Computed values

Y2IrCu3Ge4 (P-4m2) was studied in r2SCAN meta-GGA, where its field gradient Vzz (Y) equals -1.19 ×10²¹ V/m² and its field gradient's asymmetry (Y) equals 0.01.
Ag2SnAsTe4 (No. 10) was studied in r2SCAN+rVV10, where its interband ε2 (0.5 eV) equals 11, its interband ε2 (0.75 eV) equals 32, its interband ε2 (1 eV) equals 38, its interband ε2 (1.25 eV) equals 23, its interband ε2 (1.5 eV) equals 40 and its interband ε2 (2 eV) equals 42.
Within r2SCAN+SOC, C16H16N2O3S (No. 2) is found to have a r2SCAN gap with the coupling of 2.60 eV.
TaV3Ga2 intermetallic (No. 12) was studied in r2SCAN meta-GGA, where its permittivity at 633 nm (ε1) equals 4.6 and its permittivity at 633 nm (ε2) equals 24.
Cs2NaAg3F12 (R-3) was studied in r2SCAN meta-GGA, where its volume equals 17.5 Å³/atom.
Within r2SCAN meta-GGA, FePd6Ga intermetallic (No. 123) is found to have a permittivity at 633 nm (ε1) of -9.5 and a permittivity at 633 nm (ε2) of 30.
Within r2SCAN meta-GGA, Cu2InSn intermetallic (No. 38) is found to have a field gradient Vzz (In) of -4.19 ×10²¹ V/m², a field gradient's asymmetry (In) of 0.49, a quadrupole coupling size (In) of 78.3 MHz, a highest NQR line (In) of 12.8 MHz, a field gradient Vzz (Sn) of 5.21 ×10²¹ V/m² and a field gradient's asymmetry (Sn) of 0.67.
Within r2SCAN+rVV10, yttrium tin antimonide (Y8SnSb5) (No. 82) is found to have a states at the Fermi level per eV per atom of its element (Y 4d) of 0.82, a states at the Fermi level per eV per atom of its element (Sn 5s) of 0.007, a states at the Fermi level per eV per atom of its element (Sn 5p) of 0.17, a states at the Fermi level per eV per atom of its element (Sb 5s) of 0.006 and a states at the Fermi level per eV per atom of its element (Sb 5p) of 0.12.
La2Pr2O4Se3 (Amm2) was studied in r2SCAN meta-GGA, where its electron density of states mass equals 0.68 m_e, its effective density of conduction states at 300 K equals 1.4e+19 per cm³, its distance to the next conduction band equals 1.28 eV, its hole mass equals 0.54 m_e, its hole density of states mass equals 2.5 m_e and its effective density of valence states at 300 K equals 9.9e+19 per cm³.
Within r2SCAN+U+rVV10, potassium scandium vanadium chloride (KScVCl6) (No. 163) is found to have a mean electron mass of 29.00 m_e.
barium gadolinium palladium oxide (BaGd2PdO5) (No. 127) was studied in r2SCAN shifted to the HSE06 gap, where its onset of direct absorption at 1 per μm equals 4.10 eV, its calculated onset above band gap equals 0.15 eV, its onset of direct absorption at 10 per μm equals 4.37 eV, its direct absorption at 589 nm equals 0.00 per μm and its efficiency of an ideal solar cell 0.5 μm thick by direct absorption equals 0.0 %.
Within r2SCAN meta-GGA, chromium nickel silicide (CrNi12Si3) (No. 123) is found to have a net moment of 0.11 μB/atom.